{"compound": "monoclinic Ga₃In₅Te₄Se₄", "space_group": "#8", "system": "two-dimensional (2D) nanosheet, 1-layer", "method": "HSE06+D3(BJ)", "effective mass of electrons [m0]": 0.30}
{"compound": "tetragonal In₃La₅", "space_group": "#140", "system": "(100)-oriented surface, 12.7 Å slab", "method": "PET-OMat-S (machine-learned potential)", "E_surf [J m⁻²]": 0.81}
{"compound": "TiSn4S8Se2", "space_group": "C2/m", "method": "TM", "effective mass of electrons [m0]": 1.13}
{"compound": "hexagonal Al₃Cu₃Ni₂", "space_group": "#189", "system": "(10-10)-oriented surface, 11.2 Å slab", "method": "DFT (r2SCAN)", "average nearest-neighbour interatomic distance [Å]": 2.451, "distance between the top and bottom atomic planes of the slab [Å]": 9.909, "minimum nearest-neighbour distance [Å]": 2.387}
{"compound": "tetragonal Sn₂Pt₉Sc", "space_group": "#123", "system": "Bi substitutional on Sn (Bi_Sn), sublattice concentration 1/4", "method": "DFT (r2SCAN)", "substitution energy E_sub [eV]": 1.60}
{"compound": "AlNi₂Pt₆", "system": "(001)-oriented film, film thickness ~8 Å, plane indexed on the ordered lattice, Rh replacing the outermost Pt atoms", "method": "DFT (PBEsol)", "computed energy band gap [eV]": 0.00}
{"compound": "trigonal Pb₂NaRbAs₂", "space_group": "#156", "system": "(11-20)-oriented surface, 4.3 Å slab", "method": "HISS", "CBM depth below vacuum [eV]": 1.94}
{"compound": "monoclinic AgS₂", "space_group": "#9", "system": "neutral S-site vacancy (V_S) (site 4 of 4), 36-atom host supercell, S-rich regime", "method": "DFT (r2SCAN)", "formation enthalpy [eV]": 0.48}